Calculated properties

Formula; Symmetry; Case; Theory; Remark; Result
amorphous InGaZnO4 cooled from the melt at 3 K/ps; -; "O atom (bonded to 2 Ga and 2 Zn; 3.70 Å from the defect) at interstitial H (charge +1; as a hydroxyl; nearest metals In at 2.3 Å, Zn at 2.4 Å, Zn at 2.4 Å, Ga at 2.7 Å and In at 2.8 Å)"; LAK on r2SCAN geometries; "such values missed their lab check; a learned potential made the glass; includes a lasting rearrangement of the glass"; C_Q(¹⁷O) 5.77 MHz
LuAuIn; P-62m; after r2SCAN structural relaxation; LAK; -; "ρλ along the a axis at constant λ 64.9 ×10⁻¹⁶ Ω m²; ρ₀λ product along c (constant mean free path approximation) 10.7 ×10⁻¹⁶ Ω m²; product of bulk resistivity and electron mean free path ρ0λ (constant λ, conductivity averaged over directions) 24.1 ×10⁻¹⁶ Ω m²"
an isolated pair of neutral Fe and Rb atoms; -; lowest electronic state found; scalar-relativistic r2SCAN; -; "energy gap between the two lowest electronic configurations found at 0.35 Å 0.47 eV; energy gap between the two lowest electronic configurations found at 0.4 Å 0.70 eV; energy gap between the two lowest electronic configurations found at 0.5 Å 0.65 eV; energy gap between the two lowest electronic configurations found at 1 Å 0.37 eV; energy gap between the two lowest electronic configurations found at 1.1 Å 0.11 eV; energy gap between the two lowest electronic configurations found at 1.2 Å 0.44 eV"
clean Si(001)-(2×1) with rebonded SB steps; -; reaction Si2H6(g) → Si2H5* + H* (dissociative adsorption) at the two atoms of the upper terrace's last dimer (bare Si and bare Si), surface supercell of 4.73 nm²; RPBE//r2SCAN+rVV10; "not checked against measurements; the steps were kept buckled, though a level form with spins is lower in some methods"; "adsorption energy of the reactant before it reacts (negative values mean binding) 0.08 eV; energy of reaction, from isolated reactants to product -1.60 eV"
the reaction RuCl(CO)* → RuCl* + CO* on Al-terminated RuAl(100) precovered with 5.6 C per nm²; -; 1.07 nm² cell; rev-vdW-DF2; "the barrier may be too high, as the path starts above the reactants' lowest state; the surface itself rearranges; the layer rearranges into a higher form than its reference, and a lower one may exist; the barrier may be too low, as DFT didn't follow the whole path"; "Ru-C separation at the saddle point for the dissociating bond 2.69 Å; ν‡ (magnitude of the imaginary frequency, fixed slab) 106 cm^-1; Bader charge on the adsorbate in the transition state (net) -2.66 e; ΔZPE‡ (forward) -0.04 eV"
amorphous oxide of In and Zn in the atomic ratio 5:1; -; "O atom (bonded to 3 In and 1 Zn; 3.63 Å from the defect) at an O vacancy holding two H (charge +2; as one H on metal and a hydroxyl; the missing O was bonded to 4 In and 1 Zn; nearest metals Zn at 2.0 Å, In at 2.3 Å, In at 2.6 Å, In at 2.7 Å and In at 2.8 Å)"; LAK on r2SCAN geometries; "such values missed their lab check; a learned potential made the glass"; C_Q(¹⁷O) -2.52 MHz
interstitial N in a stack of amorphous HfO2 and amorphous SiO2 between TiN(001) electrodes with 1.7 more O per nm²; -; 2.1 Å from the electrode's outer plane at interface 1 (with the amorphous HfO2), 8.6×10¹³ per cm²; r²SCAN; "one site in one model; the defect moves or rebonds away from this site; includes a wider rearrangement of the stack; not checked against measurements"; E_f(EF,electrode) relative to molecular N2 -1.44 eV
pristine tungsten (110) substrate; -; "C atom (in C2H5S; bonded to 2 H, C and S) of the adsorbed product of the step EtSH → SEt* + H* (EtSH dissociates at a bond to H), at a coverage of 0.88/nm²"; r2SCAN+rVV10; the product may have lower forms; "internuclear distance of the carbon-hydrogen bond 1.09 Å; r(C-C) 1.51 Å; internuclear distance of the carbon-sulfur bond 1.85 Å; vertical distance above the highest heavy atom of the adsorbate-free surface 3.6 Å"
amorphous indium gallium zinc oxide with an atomic ratio of In:Ga:Zn = 3:1:1; -; "Zn atom (bonded to 4 O; 2.89 Å from the defect) at interstitial H (charge -1; as H on metal; nearest metals In at 1.9 Å, In at 2.0 Å, In at 2.7 Å, Zn at 2.9 Å and In at 3.2 Å)"; HSE06 on r2SCAN geometries; "such values missed their lab check; a learned potential made the glass; usually not the lowest form at this charge; includes a lasting rearrangement of the glass"; ⁶⁷Zn NQCC (C_Q) 16.5 MHz
Ti(NH)I3* → Ti(HI)NI2* on N/Ti-terminated TiN(100); -; -; optB88-vdW//rev-vdW-DF2; the same calculation in rev-vdW-DF2 missed its lab check; forward barrier Ea,fwd, referenced to the adsorbed reactant 2.52 eV
non-crystalline HfO2 carrying 6.7 OH per nm² of surface; -; N atom (bonded to 2 H and C, and to Hf of the surface) of intact adsorbed BuNH2, at a coverage of 0.84/nm²; r2SCAN ΔSCF on r2SCAN+rVV10 geometries; "its lab check passed, but had no case like this; one small patch, and a learned potential made the glass"; nitrogen 1s ionisation energy referred to the adsorbate-free surface's vacuum level after calibration against a single measured line 404.51 eV
α-cristobalite SiO2(101) surface with 4.9 single silanol groups per nm²; -; "O atom (in Cl3MoO; bonded to Mo) of the adsorbed product of the step O-H* + MoOCl4 → O-MoOCl3* + HCl, at a coverage of 0.61/nm²"; r2SCAN ΔSCF on r2SCAN+rVV10 geometries; "not checked against measurements; the product may have lower forms; less sure, as electrons probably drifted into a level that the hole pulls down"; "O 1s core-level shift (CLS) from the line of O bound to Mo in gas-phase MoOCl4 -0.68 eV; final-state contribution to the O 1s core-level shift relative to O bonded to Mo in gas-phase MoOCl4 -0.72 eV"